V2N (P-31m), interstitial O, another low site, O next to 6 V and 1 N, host N displaced off the lattice sites, 1.89 Å from the nearest ideal V site by r2SCAN -> energy quantum of the softest of the three localised oxygen vibrations with the host held fixed 61 meV, ħω_2 of O in the frozen host (ω_1 ≤ ω_2 ≤ ω_3) 61 meV, highest vibrational mode energy ħω of O (host atoms fixed) 66 meV